First-principles data

clean Mo(110), surface Mo atom (bonded to 10 Mo, and to C and 2 O of the adsorbate; 0.1 Å above the adsorbate-free surface's top heavy atom) beside intact adsorbed CO2, surface concentration Γ = 0.89 nm⁻² by RPBE ΔSCF on r2SCAN+rVV10 geometries (remark: at best metastable, as a reacted form is lower) → Mo 3d5/2 XPS peak position on a Fermi-referenced binding-energy scale calibrated with one measured line 227.92 eV, Mo 3d5/2 binding energy shift relative to the substrate peak 0.02 eV